DFT results

According to PET-OMat-S (machine-learned potential), VPd2Zn (#123) has a G_H of 68.57 GPa, a Young's modulus (Voigt–Reuss–Hill average) of 180.6 GPa, a C11 of 274.1 GPa, a C12 of 82.68 GPa, a C13 of 135.8 GPa and a C33 of 223.5 GPa. At the DD-r2SCANH level, Al2BP3 (#44) ((001) in-plane biaxial strain of +2.25%) shows a calculated direct band gap of 2.028 eV.